{"compound": "YFeNiSi2", "space_group": "I-4m2", "system": "(105) surface", "method": "DFT (r2SCAN)", "surface energy [J/m²]": 1.76}
{"compound": "Na5NdO4", "space_group": "Immm, orthorhombic", "system": "(001) face", "method": "DFT (r2SCAN)", "surface energy [J/m²]": 0.58}
{"compound": "TlTaO3", "space_group": "Fd-3m, cubic", "system": "(100) face", "method": "DFT (r2SCAN)", "surface energy [J/m²]": 1.12}
{"compound": "ZnIn10Al8SiP20", "space_group": "P1, triclinic", "system": "(011) face", "method": "r2SCAN+rVV10", "remark": "may be polar", "surface energy [J/m²]": 1.23}